Ga2Se5 (space group I4/m), electrons / r²SCAN + spin-orbit coupling / maximum PF/τ at 300 K: 22 ×10¹⁰ W/(m K² s) / maximum PF/τ at 600 K: 52 ×10¹⁰ W/(m K² s) / maximum PF/τ at 900 K: 75 ×10¹⁰ W/(m K² s)
AgCu3In4Te8 (space group P1), electrons / HSE06 + spin-orbit coupling / maximum PF/τ at 300 K: 3.5 ×10¹⁰ W/(m K² s) / maximum PF/τ at 600 K: 12 ×10¹⁰ W/(m K² s) / maximum PF/τ at 900 K: 23 ×10¹⁰ W/(m K² s)